{"formula": "ordered MgS0.75Te0.25", "sg": "R3m, no. 160", "xc": "DFT (LDA)", "calculated band gap [eV]": 0.94}